First-principles data

Crystal, Space group, Functional, Result, experiment
AlIn2GaO6, R3, DFT (PBE), D_calc 6.241 g/cm^3; mean NN distance 1.995 Å; unit cell dimension a 5.286 Å; unit cell dimension c 13.93 Å; average nearest-neighbor distance at the 6-coordinate Al site 1.967 Å, -
SrAg5, P6/mmm, DFT (PBEsol), D_calc 8.299 g/cm^3; mean NN distance 2.875 Å; unit cell dimension a 5.642 Å; unit cell dimension c 4.551 Å; average first-shell bond length around the Ag site 2.806 Å, "density = 8.16 g/cm³ (hexagonal), a = 5.675, c = 4.619 Å (CaCu5 type)"